orthorhombic V3Mn4Ge (space group #47) | r2SCAN | per-atom electron population of the occupied V(3d) states 3.9 | band center ε_3d − E_F of occupied V states -1.94 eV | per-atom electron population of the occupied Mn(3d) states 5.8 | band center ε_3d − E_F of occupied Mn states -2.67 eV | per-atom electron population of the occupied Ge(4s) states 1.5 | band center ε_4s − E_F of occupied Ge states -9.59 eV
orthorhombic Gd2SiO4Te (space group #57) | r2SCAN | per-atom electron population of the occupied O(2p) states 5.0 | band center ε_2p − E_VBM of occupied O states -5.27 eV | per-atom electron population of the occupied Te(5s) states 1.7 | band center ε_5s − E_VBM of occupied Te states -10.65 eV | per-atom electron population of the occupied Te(5p) states 4.6 | band center ε_5p − E_VBM of occupied Te states -1.86 eV
monoclinic YCu2As2O4Se2 (space group #12) | r2SCAN | per-atom electron population of the occupied As(4p) states 1.8 | band center ε_4p − E_F of occupied As states -4.78 eV | per-atom electron population of the occupied O(2p) states 4.9 | band center ε_2p − E_F of occupied O states -4.08 eV | per-atom electron population of the occupied Se(4p) states 4.7 | band center ε_4p − E_F of occupied Se states -3.29 eV
Zr13Zn2 (space group P-1) | r2SCAN | per-atom electron population of the occupied Zr(4d) states 3.2 | band center ε_4d − E_F of occupied Zr states -1.40 eV | per-atom electron population of the occupied Zn(3d) states 9.9 | band center ε_3d − E_F of occupied Zn states -7.11 eV
cubic CoSnGe (space group #216) | r2SCAN | per-atom electron population of the occupied Ge(4s) states 1.5 | band center ε_4s − E_F of occupied Ge states -8.68 eV | per-atom electron population of the occupied Ge(4p) states 2.8 | band center ε_4p − E_F of occupied Ge states -3.80 eV
monoclinic Sr2AgNpO6 (space group #12) | r2SCAN | per-atom electron population of the occupied Ag(4d) states 9.4 | band center ε_4d − E_VBM of occupied Ag states -3.69 eV | per-atom electron population of the occupied Np(6d) states 1.7 | band center ε_6d − E_VBM of occupied Np states -4.17 eV | per-atom electron population of the occupied Np(5f) states 3.7 | band center ε_5f − E_VBM of occupied Np states -2.06 eV
monoclinic NbS4I (space group #15) | r2SCAN+rVV10 | per-atom electron population of the occupied Nb(4d) states 4.0 | per-atom electron population of the occupied S(3p) states 4.2 | band center ε_3p − E_F of occupied S states -4.06 eV | per-atom electron population of the occupied I(5p) states 5.1 | band center ε_5p − E_F of occupied I states -2.04 eV
IrZn8 (space group I4/mmm) | r2SCAN | per-atom electron population of the occupied Ir(5d) states 8.7 | band center ε_5d − E_F of occupied Ir states -2.64 eV | per-atom electron population of the occupied Zn(3d) states 10 | band center ε_3d − E_F of occupied Zn states -7.89 eV
triclinic C14H18Cl2CrN2 (space group #2) | r2SCAN+rVV10 | per-atom electron population of the occupied C(2p) states 2.8 | band center ε_2p − E_VBM of occupied C states -5.76 eV | per-atom electron population of the occupied Cl(3p) states 5.6 | band center ε_3p − E_VBM of occupied Cl states -2.53 eV
Cs5PtO2Se (space group P4/mmm) | r2SCAN+rVV10 | per-atom electron population of the occupied Cs(5p) states 5.9 | band center ε_5p − E_VBM of occupied Cs states -9.91 eV | per-atom electron population of the occupied Pt(5d) states 8.6 | band center ε_5d − E_VBM of occupied Pt states -2.83 eV | per-atom electron population of the occupied O(2p) states 5.2 | band center ε_2p − E_VBM of occupied O states -3.47 eV
trigonal PtCr2Te6 (space group #162) | r2SCAN+rVV10 | per-atom electron population of the occupied Te(5p) states 4.2 | band center ε_5p − E_F of occupied Te states -2.81 eV
C20H36N6NiS2 (space group P-1) | r2SCAN+rVV10 | per-atom electron population of the occupied N(2p) states 3.7 | band center ε_2p − E_VBM of occupied N states -4.64 eV | per-atom electron population of the occupied H(1s) states 0.6 | band center ε_1s − E_VBM of occupied H states -5.23 eV | per-atom electron population of the occupied Ni(3d) states 8.6 | band center ε_3d − E_VBM of occupied Ni states -0.90 eV